DFT results

K<sub>2</sub>GaTiCl<sub>6</sub> (potassium gallium titanium chloride) (No. 2)
functional: r2SCAN+U+rVV10
heat of formation: -1.8 eV per atom

Ta6FeAs2 (P-62m)
functional: r2SCAN meta-GGA
heat of formation: -0.3 eV per atom

intermetallic Sr<sub>2</sub>MgGa<sub>2</sub> (No. 127)
functional: r2SCAN meta-GGA
heat of formation: -0.3 eV per atom

intermetallic Y<sub>2</sub>Rh<sub>2</sub>Bi (No. 127)
functional: r2SCAN meta-GGA
heat of formation: -0.8 eV per atom

intermetallic Cr<sub>5</sub>Rh<sub>6</sub>Ir (No. 71)
functional: r2SCAN meta-GGA
heat of formation: -0.2 eV per atom

intermetallic LaAg<sub>3</sub> (No. 59)
functional: r2SCAN meta-GGA
heat of formation: -0.2 eV per atom

CaRu<sub>2</sub>GaP (calcium ruthenium gallium phosphide) (No. 107)
functional: r2SCAN meta-GGA
heat of formation: -0.8 eV per atom

CsPa2O6 (Fd-3m)
functional: r2SCAN meta-GGA
heat of formation: -3.2 eV per atom

Sc<sub>3</sub>RhIn<sub>3</sub>Si<sub>2</sub> (scandium rhodium indium silicide) (No. 189)
functional: r2SCAN meta-GGA
heat of formation: -0.7 eV per atom

K2BaAm2O7 (I4/mmm)
functional: r2SCAN meta-GGA
heat of formation: -2.6 eV per atom

K<sub>5</sub>BaZrAs<sub>4</sub> (potassium barium zirconium arsenide) (No. 9)
functional: r2SCAN+rVV10
heat of formation: -0.8 eV per atom

intermetallic ZrCo<sub>2</sub>Pd (No. 123)
functional: r2SCAN meta-GGA
heat of formation: -0.3 eV per atom